According to ωB97M-V with measured sublimation enthalpies, the reaction Mo(CH2CHCH2)Cp(CO)2(g) + 9 O2(g) → Mo(s) + 10 CO2(g) + 5 H2(g) (remark: this method missed its lab check) has a reaction enthalpy at 298 K of -38.75 eV.